Simulation summary

crystal	space group	method	formation energy [eV per atom]
BaSr5As3	P-1	r2SCAN	-1.10